tellurium [P3_121] by r²SCAN → lattice constant a 4.633 Å, lattice constant c 5.899 Å [measured: a = 4.45, c = 5.91 Å (hexagonal (trigonal symmetry))]